Calculated properties

When InAl2P3 in #71 is calculated with r²SCAN, the atomic volume is 17.7 Å³ per atom. When SiTe2 in #72 (+1.5% (001) biaxial strain, out-of-plane dimension fixed) is calculated with rVV10, the lowest ω_opt(Γ) (< 0 if imaginary) is 42.26 cm^-1. When Ta2V3Mn in #166 is calculated with r²SCAN+rVV10, the average DOS within approximately ±0.2 eV of the Fermi level is 0.406 states/eV per atom. We ran PET-OMAD-S (machine-learned potential) on LaLu3S4TeSe in #1 and found that its isotropic aggregate V_S is 1.769 km/s and its θ_D from the mean sound velocity is 193.6 K. When GeSi3 in #160 (+1.6% (0001) biaxial strain, out-of-plane dimension fixed) is calculated with r²SCAN, the strain energy is 7.390 meV/atom and the mean in-plane stress σ_∥ (positive = tensile) is 3.530 GPa. We ran r²SCAN on VPd in #10 and found that its enthalpy of formation is -0.19 eV atom⁻¹. When AlIn3P3As in #6 is calculated with PET-OMAD-S (machine-learned potential), the atomic volume is 24.7 Å³ per atom. We ran optB88-vdW+U on Mg3Hg3Zn2O8 in #99 (in the unit cell of Mg3Cd3Zn2O8) and found that its average DOS within approximately ±0.4 eV of the Fermi level is 0.080 states/eV per atom. As measured, SnO2 (P42/mnm) has a band gap of 3.5 eV (n-type electrode). When tetragonal rutile SnO2 ((100)-plane biaxial strain: -1%) is calculated with HSE06, the computed minimum direct energy gap is 2.920 eV. When Ti2Ge5C7 in #160 ((0001)-plane biaxial strain: +2.4%) is calculated with PET-OMat-S (machine-learned potential), the strain energy is 16.11 meV/atom and the mean in-plane stress σ_∥ (positive = tensile) is 8.059 GPa. When GaAl3N4 in R3m (on the lattice of InAl3N4) is calculated with PBEsol, the lowest ω_opt(Γ) (< 0 if imaginary) is 125.5 cm^-1, the relative permittivity ε_r (electronic contribution, averaged over directions) is 5.180, the zero-frequency electronic refractive index (directional average) is 2.276 and the linear birefringence (e-ray index minus o-ray index) is 0.008. When SrCuIrGe2 in #119 is calculated with PET-OMat-S (machine-learned potential), the elastic modulus C44 is 43.95 GPa, the Poisson's ratio (Hill) is 0.313, the polycrystalline longitudinal sound velocity is 3.683 km/s, the isotropic aggregate V_S is 1.923 km/s and the θ_D from the mean sound velocity is 238.3 K. We ran PBEsol on Ti2PtPdGa2 in P-6m2 and found that its cell parameter a is 4.370 Å, its lattice constant c is 5.392 Å, its mass per unit volume is 9.996 g/cm³, its average distance from each atom to its closest neighbor is 2.577 Å, its shortest bond length from Ti to its first coordination sphere is 2.685 Å and its longest center-to-vertex distance in the Ti coordination polyhedron is 2.863 Å. We ran r²SCAN+SOC on Zr5NbN6 in #187 and found that its atomic volume is 11.8 Å³ per atom. When GaAl2As3 in #119 ((110)-plane biaxial strain: +2.4%) is calculated with PET-OMAD-S (machine-learned potential), the strain energy is 7.592 meV/atom and the mean in-plane stress σ_∥ (positive = tensile) is 2.184 GPa. We ran MACE-MPA-0 (machine-learned potential) on SnHgS2 in #166 (remark: without LO-TO splitting) and found that its maximum zone-center phonon frequency (no LO-TO splitting) is 335 cm^-1.